## C6H8Bi8S8 (C2/m), at 3 GPa
r²SCAN+D3(BJ) results
remark: doubtful: the cells may differ in a second way, such as a distortion that only some of them made, so their differences needn't come from the stated change
DOS within ~0.4 eV of E<sub>F</sub>: 0.230 states/eV per atom

## Co-Pd-Fe compound Co<sub>2</sub>PdFe<sub>4</sub> (I4mm), biaxial ε<sub>∥</sub> = -1.6%, (110) plane
DFT-r2SCAN results
a-axis length: 2.843 Å
c: 20.54 Å
crystal density: 8.960 g/cc
mean nearest-neighbour distance: 2.426 Å
min. Fe–1NN distance: 2.376 Å
maximum first-shell bond length around iron: 2.855 Å

## lead zinc selenide PbZnSe<sub>2</sub> (Pmmn)
DFT (LDA) results
softest optical mode frequency at q = 0 (negative if unstable): 13.36 cm⁻¹

## Ta-W-Ti compound TaW<sub>5</sub>Ti (Fmm2)
DFT-r2SCAN results
DOS within ~0.2 eV of E<sub>F</sub>: 0.592 states/eV per atom

## BaSrCuAsO (Pm), ordering with Pm symmetry, 57% of pairs unlike
DFT-HSE06 results
remark: doubtful: a label or description may not fit the structure that was computed
calculated VBM–CBM gap: 1.26 eV

## Li3N (P6/mmm), +2% biaxial strain in the (0001) plane, other dimensions held
DFT-PBEsol results
remark: doubtful
ε<sub>∞</sub> (isotropic average): 5.953
n<sub>avg</sub> (long-wavelength limit, mean over directions): 2.440
experiment: unstrained Li3N (P6/mmm): refractive index 2.12 (at 589 nm)

## C<sub>12</sub>H<sub>16</sub>CdN<sub>2</sub>S<sub>8</sub> (C2/m)
rVV10 results
formation energy: -0.08 eV/atom

## ordered Ta<sub>0.25</sub>Nb<sub>0.75</sub>AsSe (C2)
optB88-vdW results
DOS within ~0.4 eV of E<sub>F</sub>: 0.617 states/eV per atom

## hafnium ruthenium chloride HfRuCl<sub>6</sub> (P-31m)
r²SCAN+rVV10 results
calculated minimum direct energy gap: 1.998 eV

## molybdenum cobalt silicide MoCoSi<sub>4</sub> (R-3m)
DFT-r2SCAN results
DOS within ~0.4 eV of E<sub>F</sub>: 0.346 states/eV per atom

## ordered Mg<sub>0.4</sub>Hg<sub>0.4</sub>Zn<sub>0.2</sub>Te (R3m)
DFT-HSE06 results
a-axis length: 4.557 Å
c: 55.76 Å
crystal density: 5.728 g/cc
mean nearest-neighbour distance: 2.770 Å

## Mg2HgS2Te (I-4m2), on the lattice of Cd2HgS2Te
DFT-PBEsol results
calculated VBM–CBM gap: 0.82 eV

## copper aluminum telluride CuAlTe<sub>2</sub> (I-42d), -0.8% uniaxial deformation along [100]
DFT-HSE06 results
calculated minimum direct energy gap: 2.222 eV
ΔE vs. the undeformed cell: 0.288 meV per atom
applied uniaxial stress (σ > 0 for tension): -0.529 GPa
experiment: unstrained CuAlTe2 (chalcopyrite, I-42d): band gap 2.06 eV (300 K)

## W2Mo2CrC5 (Amm2), -4.5% biaxial strain in the (001) plane
DFT-r2SCAN results
DOS within ~0.2 eV of E<sub>F</sub>: 0.183 states/eV per atom
average in-plane stress (tensile positive): -45.08 GPa

## Ir-Co-Rh compound Ir<sub>3</sub>Co<sub>4</sub>Rh (P4mm)
DFT-PBEsol results
DOS within ~0.2 eV of E<sub>F</sub>: 1.265 states/eV per atom
spin polarization near E<sub>F</sub>: -13.92 %
largest on-site spin moment: 1.668 μ_B

## magnesium gold arsenide MgAu<sub>4</sub>As<sub>2</sub> (P4<sub>2</sub>/mnm)
DFT-r2SCAN results
remark: doubtful: it relaxed to a cell whose proportions differ from the given one's by over 8%
mean atomic volume: 21.0 Å³ per atom

## hafnium zirconium carbide HfZr<sub>5</sub>C<sub>6</sub> (P6/mmm)
r²SCAN+D3(BJ) results
mean atomic volume: 13.4 Å³ per atom

## lead tin telluride PbSn<sub>4</sub>Te<sub>5</sub> (C2/m)
DFT-r2SCAN results
mean distance d<sub>avg</sub> of the 6 nearest atoms from the Te site: 3.203 Å

## Ni-Ti compound NiTi (P31m), -2% uniaxial deformation along [0001]
DFT-r2SCAN results
spin polarization near E<sub>F</sub>: 22.59 %
largest on-site spin moment: 0.384 μ_B

## Fe2WCSn (P4/mmm), -1% biaxial strain in the (001) plane
DFT (LDA) results
net magnetization: 0.39 μ_B/atom

## Ti-Nb-Al compound Ti<sub>2</sub>NbAl (P4/mmm)
DFT-r2SCAN results
elastic-constant Debye temperature T<sub>D</sub>: 412.8 K

## ordered Mo<sub>0.25</sub>W<sub>0.75</sub>S<sub>2</sub> (Imm2), -1% uniaxial deformation along [100]
GFN1-xTB (tight binding) results
m<sub>e</sub>*: 0.80 mₑ

## Sc5In3 (C2/m)
MACE-MPA-0 (machine-learned potential) results
remark: doubtful
mean atomic volume: 24.0 Å³ per atom

## CS<sub>2</sub> (Pbcn), at a pressure of 0.5 GPa
rVV10 results
remark: doubtful
m<sub>e</sub>*: 1.15 mₑ